Formula, Space group, System, Method, Remark, Result, experimental value
RuIr, P-6m2, +0.5% biaxial strain in the (10-10) plane, PBEsol, -, lattice parameter c 4.328 Å; density 17.68 g/cc; avg. NN distance rNN 2.668 Å; smallest first-neighbour distance of iridium 2.668 Å; first-shell Ir bond distance (max.) 2.722 Å; out-of-plane strain normal to (10-10) -0.309 %, -
Cu3VO4, I-42m, +1% uniaxial strain along [100], PBE, -, lattice parameter c 9.033 Å; density 5.317 g/cc; avg. NN distance rNN 1.879 Å; smallest first-neighbour distance of vanadium 1.778 Å; first-shell V bond distance (max.) 1.778 Å; mean transverse strain ε_trans -0.484 %, -
Ba2Si6Sr, P-3m1, ε_biax = +1.5% in the (10-10) plane, PBEsol, -, lattice parameter c 15.67 Å; density 3.998 g/cc; avg. NN distance rNN 2.691 Å; smallest first-neighbour distance of strontium 3.163 Å; first-shell Sr bond distance (max.) 3.173 Å; out-of-plane strain normal to (10-10) -0.992 %, -
CsF6Rb2Sc, I4/m, ε_biax = +2.4% in the (110) plane, r2SCAN, -, lattice parameter c 9.938 Å; density 3.664 g/cc; avg. NN distance rNN 2.282 Å; smallest first-neighbour distance of rubidium 2.876 Å; first-shell Rb bond distance (max.) 2.935 Å; out-of-plane strain normal to (110) -2.272 %, -
FeMnNi6, P4/mmm, ε_biax = +1.5% in the (100) plane, PBEsol, -, lattice parameter c 7.108 Å; density 8.854 g/cc; avg. NN distance rNN 2.457 Å; smallest first-neighbour distance of iron 2.451 Å; first-shell Fe bond distance (max.) 2.494 Å; out-of-plane strain normal to (100) -1.707 %, -
FeNbO6Pb2, P4/mmm, ε_biax = +1.5% in the (100) plane, PBEsol, doubtful, lattice parameter c 8.025 Å; first-shell O bond distance (max.) 2.033 Å, -
NbO4V, I-4m2, ε_biax = -0.5% in the (100) plane, PBEsol, -, lattice parameter c 9.587 Å; density 4.838 g/cc; avg. NN distance rNN 1.965 Å; smallest first-neighbour distance of oxygen 1.959 Å; first-shell O bond distance (max.) 2.021 Å; out-of-plane strain normal to (100) 0.479 %, -
Mg6S5Se, P3m1, +2% biaxial strain in the (10-10) plane, PBEsol, -, lattice parameter c 20.04 Å; density 2.264 g/cc; avg. NN distance rNN 2.469 Å; smallest first-neighbour distance of selenium 2.533 Å; first-shell Se bond distance (max.) 2.598 Å; out-of-plane strain normal to (10-10) -2.107 %, -
Ru2TaTi, P4/mmm, ε_biax = +3% in the (100) plane, PBEsol, -, lattice parameter c 6.442 Å; density 11.71 g/cc; avg. NN distance rNN 2.692 Å; smallest first-neighbour distance of titanium 2.674 Å; first-shell Ti bond distance (max.) 2.674 Å; out-of-plane strain normal to (100) -2.468 %, -
MoO12W3, I4mm, ε_biax = -0.75% in the (100) plane, PBEsol, -, lattice parameter c 7.817 Å; density 6.339 g/cc; avg. NN distance rNN 1.823 Å; smallest first-neighbour distance of molybdenum 1.735 Å; first-shell Mo bond distance (max.) 1.896 Å; out-of-plane strain normal to (100) 0.115 %, -
GeO8Zr3, I-42m, under uniaxial strain of +1% in the [100] direction, PBE, -, lattice parameter c 10.54 Å; density 5.852 g/cc; avg. NN distance rNN 1.963 Å; smallest first-neighbour distance of zirconium 2.053 Å; first-shell Zr bond distance (max.) 2.236 Å, "unstrained GeO8Zr3 (I-42m): a = 5.005, c = 10.55 Å (neutron diffraction)"
NiPd, P-6m2, ε_biax = +0.75% in the (10-10) plane, PBE, -, lattice parameter c 4.261 Å; density 10.15 g/cc; avg. NN distance rNN 2.640 Å; smallest first-neighbour distance of nickel 2.640 Å; first-shell Ni bond distance (max.) 2.726 Å; out-of-plane strain normal to (10-10) -0.803 %, -